Calculated properties

Calculations on tetragonal NaCa2LaF8 (space group I4/mmm, no. 139) with DFT-HSE06 yield a calculated least direct gap of 9.21 eV.

With r²SCAN+rVV10, we obtain for Li3Cd8 (space group R-3m) a shear modulus of 18 GPa and a Young's modulus of 48 GPa.

With DFT-r2SCAN, we obtain for the (150) face of orthorhombic Ca2InN (space group Cmcm, no. 63) a work function of 3.0 eV.

With DFT-r2SCAN, we obtain for the (102) face of tetragonal BaInGeF (space group P4/nmm, no. 129) a work function of 3.2 eV.

Calculations on tetragonal Zr3Ru (space group I-42m, no. 121) (spin-orbit: if heavy) with r²SCAN with the coupling to phonons yield a Sommerfeld coefficient γ in r2SCAN, with any correction for spin-orbit coupling of 24.79 mJ/(mol K²).

With DFT-r2SCAN, we obtain for the (011) face of orthorhombic Cu2MgIn2S5 (space group C2221, no. 20) an ionization energy of 5.2 eV.

With DFT-r2SCAN, we obtain for monoclinic SrAu9Zn3 (space group C2/m, no. 12) an energy of formation of -0.3 eV/atom.

Calculations on the (110) face of tetragonal KSrN4 (space group I41/amd, no. 141) with r²SCAN+rVV10 yield a surface energy of 0.5 J/m2.

Calculations on monoclinic HgBe2Te3 (space group Cc, no. 9) with perturbation theory (r²SCAN) yield an electronic permittivity, as AMSET was given it of 8.5.

With DFT-PBEsol, we obtain for rhombohedral Tm2Zn17 (space group R-3m, no. 166) a phonon-limited resistivity at 300 K along the best direction of 16.18 μΩ cm, a ratio of the highest to the lowest resistivity by direction of 1.15, a phonon-limited resistivity at 77 K by Ziman's formula of 3.29 μΩ cm, a rise of the phonon-limited resistivity with temperature at 300 K of 0.351 % per K, a Drude lifetime of the electrons at 300 K of 14.1 fs and a plasma energy in PBEsol of 4.42 eV.

With DFT-HSE06, we obtain for orthorhombic LuAl3C3 (space group Pbca, no. 61) a calculated least direct gap of 0.74 eV.

With vdW-DF3-opt2, we obtain for trigonal Pt5Ag7 (space group P-3m1, no. 164) a density of 14.84 g/cm³, an energy above competing phases of 0 meV/atom and a states at Fermi level of 0.40 per eV per atom.

With DFT-r2SCAN, we obtain for tetragonal Sr3Zr2O7 (space group I4/mmm, no. 139) a shear modulus of 80 GPa and a Young's modulus of 202 GPa.

With DFT-r2SCAN, we obtain for trigonal V5Mo (space group P-3m1, no. 164) a volume of 14 Å³/atom.

With DFT-r2SCAN, we obtain for brannerite-type ThTi2O6 a lattice thermal conductivity along a at 300 K by the Boltzmann equation in r2SCAN of 3.22 W/(m K), a lattice thermal conductivity along b at 300 K by the Boltzmann equation in r2SCAN of 5.28 W/(m K), a lattice thermal conductivity along c at 300 K by the Boltzmann equation in r2SCAN of 3.08 W/(m K), a free path beyond which half of the heat is carried at 300 K by the Boltzmann equation in r2SCAN of 32.8 nm, a mean lattice thermal conductivity with one isotope of each element at 300 K by the Boltzmann equation in r2SCAN of 3.99 W/(m K) and a share of the heat-carrying phonons' scattering that is by four-phonon collisions at 300 K by the Boltzmann equation in r2SCAN of 16.3 %.

With DFT-r2SCAN, we obtain for HoPt3 (space group Pm-3m) (remark: 4f moments left out) a net moment of 0.0 μB/atom.

With PBEsol, with HSE06's band energies, we obtain for orthorhombic MgCd2S3 (space group Cmc21, no. 36) an ambipolar mobility of 31.9 cm²/(V s).

With DFT-r2SCAN, we obtain for cubic CoSnSi (space group F-43m, no. 216) a shear modulus of 48 GPa and a Young's modulus of 129 GPa.

With DFT-r2SCAN, we obtain for triclinic Pd4Cu5Al (space group P-1, no. 2) a net moment of 0.0 μB/atom.

With r²SCAN+rVV10, we obtain for the (03-1) face of triclinic In5GeSb3Te (space group P1, no. 1) a surface energy of 0.6 J/m2.

With DFT-r2SCAN, we obtain for hexagonal Re3Rh (space group P63/mmc, no. 194) a width of the hyperbolic range of photon energy of 0.00 eV, a chroma C* of 5, a lightness L* of 77.6, a redness a* of 2, a yellowness b* of -5 and a least plasma energy over polarisations of 5.30 eV.

With DD-RSH-CAM with spin-orbit coupling, we obtain for palmierite-type Ba3Nb2O8 (space group R-3m) a calculated band gap of 7.7 eV.

With linear response in LDA, we obtain for ZrMoGe (space group Pnma) a largest Stoner factor of 0.43.

With DFT-r2SCAN, we obtain for rhombohedral Sc8TiN6 (space group R-3, no. 148) a bulk modulus of 133 GPa.